## amorphous HfO2 bearing 6.7 fluorine atoms per square nanometer, surface Hf atom (bonded to 3 F and 3 O, and to Cl of the adsorbate; 2.6 Å below the adsorbate-free surface's top heavy atom) beside intact adsorbed TiCl4, surface concentration Γ = 0.84 nm⁻²
HSE06 ΔSCF on r2SCAN+rVV10 geometries results
remark: its lab check passed, but had no case like this; one small patch, and a learned potential made the glass; the surface is metastable, as it has a lower form; a bond of the surface opens; less sure for a transition metal in a compound
Hf 4f7/2 CLS relative to the substrate component: 0.39 eV